45-nm-thick silicon film containing 1×10²¹ phosphorus atoms/cm³ on a wafer with 2×10¹⁷ boron atoms/cm³ after 80 seconds at 950 °C with 2 times as many interstitials was studied in VASP (r2SCAN) with the Fermi model, where its advance of the dopant front during drive-in equals 75.1 nm, its sheet resistance equals 102 Ω/sq, its dopant roll-off at the junction equals 3.58 nm/decade and its surface active concentration C_act equals 12.3 10¹⁹ cm⁻³.
Within VASP (r2SCAN) with the Fermi model, 40 nm of Si with 6×10²⁰ cm⁻³ As on 1×10¹⁸ cm⁻³ B, after 0.0015 s at 1250 °C is found to have an advance of the dopant front during drive-in of 2.87 nm, a sheet resistance of 160 Ω/sq, a dopant roll-off at the junction of 0.489 nm/decade and a surface active concentration C_act of 19.2 10¹⁹ cm⁻³.
a sample of Si with an initial P concentration of 4.6×10²⁰ cm⁻³ in the top 20 nm and a background In concentration of 1×10¹⁸ cm⁻³, held at 1200 °C for 0.0035 seconds was studied in VASP (LDA), where its advance of the dopant front during drive-in equals 5.87 nm, its sheet resistance equals 233 Ω/sq, its dopant roll-off at the junction equals 0.797 nm/decade and its surface active concentration C_act equals 35.3 10¹⁹ cm⁻³.